DFT results

trigonal ordered Ba0.5Ca0.5Si2 (#164) | r²SCAN | crystallographic density Dx 3.435 g/cc | average nearest-neighbor distance ⟨dNN⟩ 2.667 Å | unit-cell edge length a 3.975 Å | unit-cell parameter c 10.24 Å | average distance from the Ba site to its 6 nearest neighbors 3.284 Å
monoclinic LaBaCl5 (#15) | GGA-PBEsol | calculated band gap Eg 3.93 eV